Simulation summary

Within PET-MAD-S 1.6 (machine-learned potential), Al₄P₃Sb (R3m) (+1.2% strain applied along the [0001] axis) is found to have an average lattice thermal conductivity at 300 K of 30.95 W/(m K), a lattice thermal conductivity perpendicular to the c axis at 300 K of 40.48 W/(m K) and an isotopically pure lattice thermal conductivity κ_pure at 300 K, averaged over x, y and z of 31.20 W/(m K). MgAg2SnSSe3 (Cm) was studied in HSE06, where its calculated smallest direct gap equals 1.154 eV and its direction-averaged hole mass mh (harmonic mean) equals 0.384 m0. Within PBEsol, MgRbSbCl₆ (P312) (keeping the RbMgSbBr₆ lattice) is found to have a lowest zone-center optical phonon frequency (negative if imaginary) of 21.17 cm-1, a ⟨ε∞⟩ of 2.773, a mean long-wavelength refractive index of 1.665 and an extraordinary minus ordinary refractive index of -0.185. Mg3Pt6CoNi2 (C2/m) was studied in rev-vdW-DF2 (remark: doubtful: it includes the strain energy of another functional's geometry), where its ΔHf equals -0.45 eV atom⁻¹. wurtzite aluminum arsenide (-2.4% strain applied along the [0001] axis) was studied in PBEsol, where its energy difference ΔE with respect to the unstrained lattice equals 5.537 meV atom⁻¹ and its uniaxial stress (tension positive) equals -3.192 GPa. Within LDA, AlTe (aluminum monotelluride) (R3m) (pressure: 4 GPa) is found to have an atomic volume of 27.2 A^3/atom. Within r²SCAN+rVV10, PtNiMo₂Ti₈ (I4/mmm) is found to have a ΔHf of -0.27 eV atom⁻¹. Pb2HgSn3Se6 (C2/m) (-3% uniaxial strain along [010]) was studied in r2SCAN (remark: without LO-TO splitting), where its top zone-centre optical mode equals 180 cm-1.